First-principles data

| formula | symmetry | system | method | remark | result | observed |
|---|---|---|---|---|---|---|
| rock-salt MgSe | Fm-3m, no. 225 | - | DFT (PBEsol) | - | mean high-frequency relative permittivity 6.634 | electronic permittivity = 5.95 (rock-salt) |
| BiYO2Te | I4mm, no. 107 | +2.4% uniaxial strain along [100] | PBE+D3(BJ) | doubtful | mean high-frequency relative permittivity 11.55 | - |
| half-Heusler TiNiSi | - | - | DFT (PBE) | doubtful | mean high-frequency relative permittivity 21.64; static refractive index n(0) averaged over directions 4.652 | - |
| β-Ge3N4 | - | - | DFT (r2SCAN) | - | mean high-frequency relative permittivity 4.808 | - |